First-principles data

Formula; Space group; System; Method; Density of states within about 0.2 eV of the Fermi level [states/eV per atom]
tetragonal Nb6 Rh1 W1; I4/mmm, No. 139; -; rev-vdW-DF2; 0.756
LaSc2Ga2; I4/mmm; (100) surface, 6.6 Å film; PBEsol; 1.575
orthorhombic Al3 Hf1 Ni1 Rh2 Zr2; Amm2, No. 38; -; PBEsol; 0.528
rhombohedral Ba1 Cu1 Zn2; R3m, No. 160; (112̄0) facet, 8.6 Å slab; r2SCAN; 0.670